DFT results

Within HSE06, an N dangling bond (backed by two Si and one Ga) near the interface of Si3N4 on the polar faces of Al0.25Ga0.75N (1.3 Å into the amorphous Si3N4 from interface 1, the metal face, (0001), of Al0.25Ga0.75N against Si3N4, Fermi level at the VBM of Al0.25Ga0.75N, against H2 molecules) (remark: one site in one model; not checked against measurements) is found to have a formation energy from the H-passivated site (charge +1) of 1.01 eV and a formation energy from the H-passivated site (charge -1) of 3.48 eV.